W on La's site in hexagonal La2O3 (space group P-3m1) was studied in DFT-r2SCAN (remark: this charge state isn't settled), where its distance from the W atom to its nearest neighbour, O (charge -2) equals 1.91 Å and its displacement of the W atom from the lattice site (charge -2) equals 0.59 Å.
Interstitial W in rutile TiO2 (space group P42/mnm) was studied in DFT-HSE06 (remark: this charge state isn't settled), where its distance from the W atom to its nearest neighbour, O (charge +1) equals 2.02 Å and its distance from the W atom to its nearest neighbour, O (charge 0) equals 2.01 Å.
Within DFT-r2SCAN, a W interstitial in rhombohedral YOF (space group R-3m) (remark: this charge state isn't settled) is found to have a distance from the W atom to its nearest neighbour, O (charge +6) of 1.92 Å, a distance from the W atom to its nearest neighbour, O (charge +4) of 2.06 Å, a distance from the W atom to its nearest neighbour, O (charge +3) of 2.18 Å, a distance from the W atom to its nearest neighbour, O (charge +2) of 2.23 Å, a distance from the W atom to its nearest neighbour, O (charge +1) of 2.23 Å and a distance from the W atom to its nearest neighbour, O (charge 0) of 2.25 Å.
Within DD-RSH-CAM, a W interstitial in α-quartz GeO2 (remark: this charge state isn't settled) is found to have a distance from the W atom to its nearest neighbour, O (charge +5) of 1.80 Å, a distance from the W atom to its nearest neighbour, O (charge +4) of 1.67 Å and a distance from the W atom to its nearest neighbour, O (charge +2) of 1.73 Å.
W on Li's site in ferroelectric LiNbO3 (space group R3c) was studied in DFT-HSE06, where its distance from the W atom to its nearest neighbour, O (charge +5) equals 1.84 Å, its displacement of the W atom from the lattice site (charge +5) equals 0.11 Å, its distance from the W atom to its nearest neighbour, O (charge +4) equals 1.83 Å, its displacement of the W atom from the lattice site (charge +4) equals 0.13 Å, its distance from the W atom to its nearest neighbour, O (charge +3) equals 1.85 Å and its displacement of the W atom from the lattice site (charge +3) equals 0.33 Å.
A W interstitial in ordered Hf0.5Zr0.5O2 (space group Cmmm) was studied in DFT-r2SCAN, where its distance from the W atom to its nearest neighbour, O (charge -4) equals 2.15 Å.
Within DFT-r2SCAN, a W interstitial in ordered PbZr0.5Ti0.5O3 (space group R3m) (remark: this charge state isn't settled) is found to have a distance from the W atom to its nearest neighbour, O (charge +4) of 1.87 Å and a distance from the W atom to its nearest neighbour, O (charge +3) of 1.87 Å.
A W interstitial in monoclinic Ga2O3 was studied in DFT-HSE06 (remark: this charge state isn't settled), where its distance from the W atom to its nearest neighbour, O (charge +6) equals 1.77 Å, its distance from the W atom to its nearest neighbour, O (charge +5) equals 1.94 Å, its distance from the W atom to its nearest neighbour, O (charge +4) equals 1.99 Å, its distance from the W atom to its nearest neighbour, O (charge +3) equals 1.99 Å and its distance from the W atom to its nearest neighbour, O (charge +2) equals 1.99 Å.
A W interstitial in cubic Y2O3 (space group Ia-3) was studied in DFT-r2SCAN, where its distance from the W atom to its nearest neighbour, O (charge 0) equals 2.28 Å.
Interstitial W in HfO2 (space group Pca21) was studied in DD-RSH-CAM, where its distance from the W atom to its nearest neighbour, O (charge 0) equals 2.09 Å.